When an In atom (neighbours O at 2.16, 2.16, 2.17, 2.22, 2.22 and 2.24 Å; nearest metal Ga at 3.05 Å; 5.52 Å from the defect) at an O vacancy holding one H (charge 0; as H on metal; the missing O was bonded to 2 In, 1 Ga and 1 Zn; nearest metals In at 1.6 Å, Ga at 2.3 Å, Zn at 2.3 Å, In at 2.4 Å and Ga at 3.4 Å) in amorphous phase of InGaZnO4 (3 K/ps quench) is calculated with LAK on r²SCAN geometries (remark: a learned potential made the glass; it may ionize in a larger cell; this form is never the stable one in HSE06), the net s spin on the atom (in its PAW sphere) is 0.002 electrons, the net p spin on the atom (in its PAW sphere) is 0.000 electrons and the net d spin on the atom (in its PAW sphere) is 0.000 electrons.
When a 3-layer MoS2 nanosheet with AbA CaC AbA interlayer registry (sites labeled bottom to top, uppercase for anions and lowercase for cations) is calculated with rev-vdW-DF2 (remark: not checked against measurements), the lattice constant (fixed at the lone layer's) is 3.163 Å, the interlayer binding energy (per interface) is 22.61 meV/Å², the electrostatic potential step (vacuum above minus below) is 0.0 mV and the out-of-plane 2D polarization (positive upward) is 0.000 pC/m.
When the CrH⁺ + H + 2e⁻ channel in electron ionization of gaseous CrH2 is calculated with ωB97M-V//ωB97X-D3(BJ) (remark: not checked against measurements), the thermochemical threshold energy at 0 K is 9.67 eV.
When dissociative ionization of gaseous CrO2H2 by electron impact to give rearranged Cr(O)H2⁺, neutral O and 2 outgoing electrons is calculated with B2GP-PLYP-D3(BJ)//ωB97X-D3(BJ) (remark: not checked against measurements; the double hybrid and the other functionals disagree; spin-contaminated), the thermochemical threshold energy at 0 K is 14.87 eV.
We ran optB88-vdW//rev-vdW-DF2 on the CCCC adsorbate on the Al/Sc-terminated Al3Sc(111) facet (remark: the same calculation in rev-vdW-DF2 missed its lab check) and found that its formation energy (against CH4(g) and H2(g)) is 6.75 eV.
When the reaction H2 → H* + H* (dissociative adsorption) on Rh(111) clean surface (0.99 nm² simulation cell) is calculated with r²SCAN+rVV10 (remark: r2SCAN+rVV10's magnetism here may be an artefact), the H-H distance at the transition state (a bond that the reaction breaks) is 1.15 Å and the lower bound on the transition state's imaginary frequency is 611 cm-1.
When a Zn atom (with a share of the trapped electrons; neighbours O at 1.92, 2.01 and 2.09 Å; nearest metal In at 2.65 Å; 4.87 Å from the defect) at interstitial H (charge -1; as a hydroxyl; nearest metals In at 2.6 Å, In at 2.8 Å, Zn at 2.8 Å, In at 2.9 Å and Zn at 3.0 Å) in amorphous phase of In-Ga-Zn-O with 4:2:3 cation stoichiometry is calculated with HSE06 on r²SCAN geometries (remark: such values missed their lab check; a learned potential made the glass; it may ionize in a larger cell; metals trap two of the electrons, and in HSE06 such forms are almost never as stable as charge +1), the quadrupole coupling C_Q of ⁶⁷Zn is -19.0 MHz and the field-gradient asymmetry η is 0.60.
We ran r²SCAN+rVV10//rev-vdW-DF2 on the elementary step Al(CH2CHCH2)I* → AlI* + CH2CHCH2* on CoAl(110) with mixed Al/Co termination (remark: this method puts whole depositions too far uphill; the slab's lower magnetic state isn't used) and found that its reaction energy (each species adsorbed separately) is -0.12 eV.
When the nitrogen-on-oxygen substitutional defect in amorphous indium-gallium-zinc oxide (In:Ga:Zn molar ratio of 1:4:1) (O site, d(O–Ga) = 1.83, 1.87 Å and d(O–In) = 2.25 Å in the pristine structure, E_F = E_CBM, chemical potentials from ½N2 and ½O2) is calculated with HSE06 (relaxed in HSE06) (remark: a learned potential made the glass; not checked against measurements, and a related check on crystals missed; one site in one model), the formation energy (charge +1) is 6.23 eV, the formation energy (charge 0) is 4.58 eV and the formation energy (charge -1) is 3.71 eV.
When gaseous SnH2(NMe2) (name: (dimethylamido)dihydridotin) is calculated with r²SCAN-D4//ωB97X-D3(BJ) (remark: not checked against measurements), the vertical ionization energy is 7.21 eV, the adiabatic ionization energy is 6.76 eV, the vertical electron affinity is 1.07 eV, the adiabatic electron affinity is 1.76 eV and the anion vertical detachment energy is 2.45 eV.
When an ordered monolayer of the amine C6H7N (R-NH2 → RNH2*, R = phenyl) on bare α-Al2O3(0001) slab (3.41 molecules/nm², 2 per cell) is calculated with rev-vdW-DF2 (remark: this kind of calculation missed its lab check), the monolayer thickness (from the uncoated surface's top atom to the molecules', not counting H) is 5.0 Å.
When an O atom (bonded to 2 In and 1 Zn at 1.95 to 2.10 Å) in amorphous phase of In-Ga-Zn-O with 1:1:4 cation stoichiometry (defect-free, melt-quenched sample 2) is calculated with LAK on r²SCAN geometries (remark: such values missed their lab check; a learned potential made the glass), the quadrupole coupling C_Q of ¹⁷O is 3.64 MHz.